Simulation summary

Q: What does MACE-MPA-0 (machine-learned potential) give for a TaCu5(101) slab (P4/mmm) (7.8-Å-thick slab)?
A: The specific surface energy is 1.6 J m⁻².

Task: estimate the mBEEF result for a TiSnS3Se(110) slab (Imm2) (15.1-Å-thick slab) (remark: doubtful: it includes the strain energy of another functional's geometry).
Answer: specific surface energy 0.2 J m⁻²

Task: estimate the PBEsol result for the (100) surface of CaPd4In2 (P42/mnm) (7.8 Å film).
Answer: specific surface energy 1.3 J m⁻²

Task: estimate the MACE-MPA-0 (machine-learned potential) result for the (001) surface of rutile VO2 (P42/mnm) (5.6 Å film).
Answer: specific surface energy 1.1 J m⁻²